Calculations on Cs2CeO3 [Cmc21] with r2SCAN meta-GGA yield a modulus of rigidity (G) of 14 GPa and a tensile modulus of 37 GPa.